{"compound": "SbTe5", "space_group": "P2/m", "system": "+1% biaxial strain in the (001) plane", "method": "r²SCAN", "electronic density of states near the Fermi level (within about 0.2 eV) [states/eV per atom]": 0.440, "strain energy [meV/atom]": 0.736, "mean biaxial stress (tension positive) [GPa]": 0.361}